1. bilayer-stepped 4H-SiC(000-1):H surface, reaction SiH2Cl2(g) + H* → SiH2Cl* + HCl(g) (exchange with a surface group; the two bonds swap partners) at a surface Si atom at a step's edge, periodic surface cell, 2.62 nm²: ωB97M-V//r²SCAN+rVV10 (remark: not checked against measurements) adsorption energy of the reactant before it reacts (negative values mean binding) -0.44 eV, reaction energy after desorption of the gaseous product, relative to the separated reactants 0.89 eV, energy of reaction from isolated reactants to adsorbed products, before any product desorbs 0.68 eV, desorption energy of the gaseous product 0.21 eV
2. a-InGaZnO (In:Ga:Zn = 1:1:4), Zn atom (neighbours O at 1.94, 1.97 and 2.00 Å; nearest metal Zn at 2.95 Å; 1.91 Å from the defect) with the most spin in its sphere at an O vacancy (charge +1; the missing O was bonded to 4 Zn; nearest metals Zn at 1.8 Å, Zn at 1.9 Å, Zn at 2.0 Å, Zn at 3.0 Å and Zn at 3.3 Å): HSE06 on r²SCAN geometries (remark: a learned potential made the glass; it may ionize in a larger cell; this form is never the stable one in HSE06) integrated s spin density within the atom's PAW sphere 0.095 electrons, p-projected spin density integrated over the atomic PAW sphere 0.056 electrons, net spin of d character in the atom's projector augmented-wave sphere -0.006 electrons
3. gaseous TiBr, name: titanium monobromide: B2GP-PLYP-D3(BJ)//ωB97X-D3(BJ) (remark: not checked against measurements) AIE 6.93 eV, electron affinity (vertical) 1.12 eV, EA_adiab 1.20 eV, vertical detachment energy of the anion 1.25 eV
4. gas-phase PH₂Cl fragmenting into PH₂ and atomic chlorine: PBE0-D3(BJ)//ωB97X-D3(BJ) (remark: not checked against measurements) bond strength (BDE, 0 K) 3.30 eV
5. Rh(CH3CH(CH2)CH3)F adsorbed on Al/Rh-terminated RhAl(110): RPBE//rev-vdW-DF2 (remark: the same calculation in rev-vdW-DF2 missed its lab check) formation energy relative to Rh(s), CH₄(g), HF(g) and H₂(g) 3.80 eV
6. (101) face of alpha-cristobalite SiO₂ carrying 4.9 hydroxyls per square nanometre as single silanols, C atom (in C10H29N4Ta; bonded to 3 H and C; one of 3 alike) of reacted Ta(NtBu)(NMe2)3 (turned into C10H29N4Ta (with H2 from the slab, on O)), surface coverage 0.61 nm⁻²: HSE06 ΔSCF on r²SCAN+rVV10 geometries (remark: not checked against measurements; other products may be lower) core-level C 1s binding-energy shift (relative to C bonded to 3 H and C in gaseous Ta(NtBu)(NMe2)3) 0.67 eV
7. near-interface O vacancy in the nitrided SiO₂/4H-SiC system on the polar (0001) and (000-1) faces, 4.3 Å into the amorphous SiO2 from interface 2, the C face, (000-1), of 4H-SiC against nitrided SiO2, at a site bonded to 2 Si, Fermi level at the VBM of 4H-SiC, against O2 molecules: HSE06 hybrid DFT (remark: one site in one model; not checked against measurements) formation energy for a defect charge of +1 6.31 eV, formation energy for a defect charge of 0 5.73 eV
8. Mo(110) surface carrying 4.8 adsorbed bromine atoms per nm², with no termination before adsorption, reaction HBr(g) → Br(surface) + 1/2 H2(g), 0.84 nm^2 surface supercell: RPBE//r²SCAN+rVV10 (remark: r2SCAN+rVV10 missed its lab check) cumulative average reaction energy up to this coverage, starting from zero -1.84 eV